Simulation summary

Within rMS-RPBEl, In substituting for Si in Hf3Si2 (P4/mbm) (1 in 12) is found to have a mean density of states in a window of roughly ±0.4 eV centred on E_F of 0.659 states/eV per atom.

Neutral Ti on the Mo site in Mo2TiWS8 (No. 44) (24-atom host supercell, chemical potentials taken from the elemental phases) was studied in DFT (LDA) (remark: doubtful: it includes the strain energy of another functional's geometry), where its ΔE_f equals -0.25 eV.

Nb11PdSe16 (Pm) was studied in DFT (r2SCAN), where its unit-cell edge length a equals 10.07 Å, its lattice parameter b equals 7.014 Å and its lattice constant c equals 10.14 Å.

Within r2SCAN+SOC, the (001) NbBa2Li3N4 surface (No. 15) (4.8 Å thick film) is found to have an E_vac − E_CBM of 0.84 eV.